{"formula": "BaCo2NbN3", "sg": "I4/mmm", "xc": "r²SCAN", "crystal density [g/cm^3]": 6.62, "decomposition energy ΔEd (compound minus competing phases) [meV per atom]": 112, "cohesive energy Ec [eV/atom]": 5.26, "DOS(EF) [per eV per atom]": 0.33}
{"formula": "Zn3AlSb3", "sg": "P-4m2", "xc": "r2SCAN+rVV10", "crystal density [g/cm^3]": 5.39, "decomposition energy ΔEd (compound minus competing phases) [meV per atom]": 50, "cohesive energy Ec [eV/atom]": 2.50, "DOS(EF) [per eV per atom]": 0.01}
{"formula": "Ti3O5", "sg": "P-1", "expt.": "Ti3O5 (C2/m): density 4.21 g/cm³ (298 K)", "xc": "r2SCAN+U", "crystal density [g/cm^3]": 4.24}
{"formula": "Ca2Fe2TaN5", "sg": "C2/m", "xc": "r²SCAN", "crystal density [g/cm^3]": 6.13, "decomposition energy ΔEd (compound minus competing phases) [meV per atom]": 22, "cohesive energy Ec [eV/atom]": 5.47}
{"formula": "In2Si", "sg": "Fm-3m", "xc": "r²SCAN", "crystal density [g/cm^3]": 5.66, "decomposition energy ΔEd (compound minus competing phases) [meV per atom]": 246, "cohesive energy Ec [eV/atom]": 2.91, "DOS(EF) [per eV per atom]": 0.23}
{"formula": "Ti6Fe7Zn5", "sg": "P-3m1", "xc": "r²SCAN", "crystal density [g/cm^3]": 6.70, "decomposition energy ΔEd (compound minus competing phases) [meV per atom]": 28, "cohesive energy Ec [eV/atom]": 4.01, "DOS(EF) [per eV per atom]": 0.56}
{"formula": "CoNi4PdB2", "sg": "Pmn21", "xc": "PBEsol", "crystal density [g/cm^3]": 9.08, "decomposition energy ΔEd (compound minus competing phases) [meV per atom]": 65, "DOS(EF) [per eV per atom]": 0.90}
{"formula": "Li2Ti5Se8", "sg": "Cm", "xc": "r²SCAN", "crystal density [g/cm^3]": 5.04, "decomposition energy ΔEd (compound minus competing phases) [meV per atom]": 48, "cohesive energy Ec [eV/atom]": 4.47, "DOS(EF) [per eV per atom]": 0.22}
{"formula": "Li4MnTiTa3S9", "sg": "R3m", "xc": "r2SCAN+rVV10", "crystal density [g/cm^3]": 5.58, "decomposition energy ΔEd (compound minus competing phases) [meV per atom]": 31, "cohesive energy Ec [eV/atom]": 5.19, "DOS(EF) [per eV per atom]": 0.12}
{"formula": "AgBi3", "sg": "P3m1", "xc": "r2SCAN+rVV10", "crystal density [g/cm^3]": 9.87, "decomposition energy ΔEd (compound minus competing phases) [meV per atom]": 19, "cohesive energy Ec [eV/atom]": 2.68, "DOS(EF) [per eV per atom]": 0.15}
{"formula": "Rb2K2ZrPo4", "sg": "Pnma", "xc": "r²SCAN", "crystal density [g/cm^3]": 4.67, "decomposition energy ΔEd (compound minus competing phases) [meV per atom]": 8, "cohesive energy Ec [eV/atom]": 2.99}
{"formula": "ZnSi2O5", "sg": "C2221", "xc": "r²SCAN", "crystal density [g/cm^3]": 3.23, "decomposition energy ΔEd (compound minus competing phases) [meV per atom]": 58, "cohesive energy Ec [eV/atom]": 5.76}